Nb$_6$Si$_3$S$_3$TeSe$_2$ (P31m) by SCAN+rVV10 (remark: doubtful: it includes the strain energy of another functional's geometry) → energy of mixing from Nb2SiSTe and Nb2SiSSe in the P3m1 structure 1.447 meV/atom